| crystal | symmetry | case | method | volume [Å³/atom] |
|---|---|---|---|---|
| MnPt2Ni4 | C2/m | - | PET-OMat-S (machine-learned potential) | 12 |
| MnAlB | C2/m, No. 12 | +2.4% equibiaxial strain in (001) | r²SCAN | 11 |
| CuPd6Sb2 | P-62m, No. 189 | - | r²SCAN | 16 |
| Zr2Pt2GaBi | I-42d, No. 122 | - | HSE | 21 |
| V2CrS4Se2 | P3m1 | +2.25% biaxial strain in the (0001) plane | rev-vdW-DF2 | 19 |
| ZrCrSb | Pnma, No. 62 | - | r²SCAN | 20 |
| Rb2MnBr4 | Fmmm, No. 69 | -1% uniaxial deformation along [001] | r²SCAN | 34 |
| MgLi2SiS4 | Aem2, No. 39 | - | GGA-PBEsol | 20 |